Calculated properties

1. dissociation of adsorbed SiH₂CH₂CHCH₂ into adsorbed CH₂CHCH₂ and SiH₂ on the Si-terminated NiSi₂(111) surface: RPBE//rev-vdW-DF2 (remark: no saddle, as the path falls straight to the products) maximum energy along the proposed reaction path, relative to the adsorbed reactant 0.93 eV
2. the reaction Ru(C2H4)* → Ru* + C2H4* on Ru(10-15): RPBE//rev-vdW-DF2 (remark: no saddle was found on the path) maximum energy along the proposed reaction path, relative to the adsorbed reactant 0.24 eV
3. elementary step SiBr₃I* → SiBr₂I* + Br* on the Si-terminated (210) surface of TiSi (cell with b < c < a): rev-vdW-DF2 (remark: this method missed its lab check; it probably has a faster way to split; no saddle, as the path falls straight to the products; the top lies below the separated reactants or products) maximum energy along the proposed reaction path, relative to the adsorbed reactant -0.07 eV, highest energy on the proposed pathway, relative to the vapor-phase reactant -1.04 eV
4. migration of the cyclic ligand from Ni(cyclo[CCHCHCHCH])* onto the Al/Ni-terminated NiAl(110) surface, leaving a bare Ni adatom: RPBE//rev-vdW-DF2 (remark: no saddle was found on the path) maximum energy along the proposed reaction path, relative to the adsorbed reactant 1.07 eV
5. the reaction SiBrCl3* → SiCl3* + Br* on Si/Ti-terminated C54-TiSi2(131) (axes a < b < c): RPBE//rev-vdW-DF2 (remark: no saddle was found on the path; the reactant is unbound in this method, so this means little; the top lies below the separated reactants or products) maximum energy along the proposed reaction path, relative to the adsorbed reactant -0.01 eV
6. SiClN(CH₃)₂_ads → SiN(CH₃)₂_ads + Cl_ads on silicon-terminated CoSi₂(111): RPBE//rev-vdW-DF2 (remark: no saddle was found on the path) maximum energy along the proposed reaction path, relative to the adsorbed reactant 0.44 eV
7. SiBr₂I₂(ads) → SiBr₂I(ads) + I(ads) on hexagonal MoSi₂(101̄1) (Si termination): rev-vdW-DF2 (remark: this method missed its lab check; the surface itself rearranges; no saddle, as the path falls straight to the products) maximum energy along the proposed reaction path, relative to the adsorbed reactant 0.09 eV, highest energy on the proposed pathway, relative to the vapor-phase reactant -0.60 eV
8. the reaction cyclo[CH(SiH3)CHCHCHCH]* → cyclo[CH(SiH2)CHCHCHCH]* + H* on Ni/Si-terminated NiSi(111): rev-vdW-DF2 (remark: this method missed its lab check; no saddle, as the path falls straight to the products) maximum energy along the proposed reaction path, relative to the adsorbed reactant 0.35 eV, highest energy on the proposed pathway, relative to the vapor-phase reactant -1.45 eV
9. the reaction CHCCCHCHC* → CCHCHC* + CHC* on Ir(211) precovered with 5.5 O per nm², 1.09 nm² cell: r²SCAN+rVV10//rev-vdW-DF2 (remark: the same calculation in rev-vdW-DF2 missed its lab check on clean surfaces' barriers; the barrier may be far too high, as the top wasn't joined to the reactant; no saddle, as the path falls straight to the products) maximum energy along the proposed reaction path, relative to the adsorbed reactant 1.23 eV, E_max(proposed path) − E(separately adsorbed products) 2.07 eV
10. reaction Mo(CH2CHCH2)Cp(CO)2* → Mo(CH2CHCH2)Cp(CO)* + CO* on Mo(110) precovered with 11.4 H per nm², lateral cell area: 1.75 nm²: optB88-vdW//rev-vdW-DF2 (remark: the same calculation in rev-vdW-DF2 missed its lab check on clean surfaces' barriers; an adsorbed state may be short-lived; no saddle, as the path falls straight to the products) maximum energy along the proposed reaction path, relative to the adsorbed reactant 0.19 eV
11. dissociation of MoO(HCl)(NH)Cl₃* into MoO(NH)Cl₃* and HCl* on Mo/N-terminated β-Mo₂N(001): optB88-vdW//rev-vdW-DF2 (remark: the same calculation in rev-vdW-DF2 missed its lab check; no saddle, as the path falls straight to the products; the top lies below the separated reactants or products) maximum energy along the proposed reaction path, relative to the adsorbed reactant -0.02 eV
12. reaction Ru(Cp)* → Ru* + (Cp)* on Al-terminated RuAl(100): optB88-vdW//rev-vdW-DF2 (remark: the same calculation in rev-vdW-DF2 missed its lab check; no saddle, and the path may rise further; the top lies below the separated reactants or products) maximum energy along the proposed reaction path, relative to the adsorbed reactant 1.29 eV
13. the reaction TiBr3* → TiBr2* + Br* on Al-terminated Al3Ti(110): optB88-vdW//rev-vdW-DF2 (remark: the same calculation in rev-vdW-DF2 missed its lab check; the program warned about an electronic state; no saddle was found on the path) maximum energy along the proposed reaction path, relative to the adsorbed reactant 0.26 eV
14. Al(C₂H₅)₂Cl(ads) → Al(C₂H₅)₂(ads) + Cl(ads) on Al₃Sc(111) with mixed Al/Sc termination: optB88-vdW//rev-vdW-DF2 (remark: the same calculation in rev-vdW-DF2 missed its lab check; no saddle was found on the path) maximum energy along the proposed reaction path, relative to the adsorbed reactant 0.13 eV, highest energy on the proposed pathway, relative to the vapor-phase reactant -1.64 eV
15. reaction Co(CH3C(CH2)CH3)(tmeda)Cl* → Co(tmeda)Cl* + CH3C(CH2)CH3* on Al/Co-terminated CoAl(110), tmeda: tetramethylethylenediamine: r²SCAN+rVV10//rev-vdW-DF2 (remark: the same calculation in rev-vdW-DF2 missed its lab check; a bond is so stretched that an adsorbate may be little more than its pieces; the energy of spin polarization is rev-vdW-DF2's; may be too high, as its change with spin is borrowed; the barrier may be far too high, as the path may not begin at the reactant's lowest pose; no saddle, as the path falls straight to the products; the slab's lower magnetic state isn't used; further bonds break past the saddle) maximum energy along the proposed reaction path, relative to the adsorbed reactant 0.34 eV
16. Al–ligand bond cleavage on Al-terminated Al₃Ta(110) (Al(CH₃CH(CH₂)CH₃)Cl* → AlCl* + CH₃CH(CH₂)CH₃*): RPBE//rev-vdW-DF2 (remark: no saddle, and the path may rise further) maximum energy along the proposed reaction path, relative to the adsorbed reactant 0.66 eV
17. AlH₂* → AlH* + H* step on the Al-terminated γ-TiAl(110) slab: rev-vdW-DF2 (remark: this method missed its lab check; no saddle was found on the path) maximum energy along the proposed reaction path, relative to the adsorbed reactant 0.02 eV
18. surface reaction SiHCl₃_ads → SiCl₃_ads + H_ads on single-crystal Rh(111): optB88-vdW//rev-vdW-DF2 (remark: the same calculation in rev-vdW-DF2 missed its lab check; it probably has a faster way to split; no saddle, as the path falls straight to the products) maximum energy along the proposed reaction path, relative to the adsorbed reactant 0.12 eV, highest energy on the proposed pathway, relative to the vapor-phase reactant -0.52 eV
19. the reaction SiFI2* → SiFI* + I* on Ni-terminated δ-Ni2Si(100) (axes b < a < c): r²SCAN+rVV10//rev-vdW-DF2 (remark: the same calculation in rev-vdW-DF2 missed its lab check; no saddle, as the path falls straight to the products) maximum energy along the proposed reaction path, relative to the adsorbed reactant 0.09 eV
20. reaction Cu(Me-amd)* → Cu* + Me-amd* on Al-terminated θ-CuAl2(001), Me-amd: N,N'-dimethylacetamidinate: rev-vdW-DF2 (remark: this method missed its lab check; no saddle, as the path falls straight to the products) maximum energy along the proposed reaction path, relative to the adsorbed reactant 0.35 eV, highest energy on the proposed pathway, relative to the vapor-phase reactant -4.07 eV
21. the reaction Ti(HN(CH3)2)Cp(NH)* → TiCp(NH)* + HN(CH3)2* on N/Ti-terminated TiN(100): rev-vdW-DF2 (remark: this method missed its lab check; no saddle, as the path falls straight to the products) maximum energy along the proposed reaction path, relative to the adsorbed reactant 0.36 eV
22. CH₃CH(CH₂)CH₃ transfer from adsorbed Al(CH₃CH(CH₂)CH₃)(Cp) to the Al/Ir-terminated IrAl(110) surface leaving adsorbed Al(Cp): r²SCAN+rVV10//rev-vdW-DF2 (remark: the same calculation in rev-vdW-DF2 missed its lab check; no saddle, as the path falls straight to the products) maximum energy along the proposed reaction path, relative to the adsorbed reactant 1.39 eV
23. Ru(CO)₄* → Ru(CO)₃* + CO* on Ru/Si-terminated RuSi(110) with the CsCl structure: optB88-vdW//rev-vdW-DF2 (remark: the same calculation in rev-vdW-DF2 missed its lab check; an earlier saddle may be higher; it probably has a faster way to split; no saddle was found on the path) maximum energy along the proposed reaction path, relative to the adsorbed reactant 0.30 eV, highest energy on the proposed pathway, relative to the vapor-phase reactant -2.94 eV
24. W(CH₃)₅* dissociation into W(CH₃)₄* and CH₃* on W(110): rev-vdW-DF2 (remark: this method missed its lab check; no saddle, as the path falls straight to the products) maximum energy along the proposed reaction path, relative to the adsorbed reactant 0.07 eV
25. CoF₂(ads) → CoF(ads) + F(ads) on CoSi(100) with mixed Co/Si termination: RPBE//rev-vdW-DF2 (remark: no saddle, as the path falls straight to the products; the top lies below the separated reactants or products) maximum energy along the proposed reaction path, relative to the adsorbed reactant -0.04 eV
26. fragmentation Ta(HBr)(NH₂)Br₃(a) → Ta(NH₂)Br₃(a) + HBr(a) on (101̄1)-oriented ε-TaN with nitrogen termination: RPBE//rev-vdW-DF2 (remark: no saddle was found on the path; the top lies below the separated reactants or products) maximum energy along the proposed reaction path, relative to the adsorbed reactant -0.24 eV
27. AlH₃(N(CH₃)₃)* decomposition to AlH₃* and N(CH₃)₃* over Co(0001): RPBE//rev-vdW-DF2 (remark: it probably has a faster way to split; no saddle, and the path may rise further; the top lies below the separated reactants or products) maximum energy along the proposed reaction path, relative to the adsorbed reactant 1.02 eV, highest energy on the proposed pathway, relative to the vapor-phase reactant -0.68 eV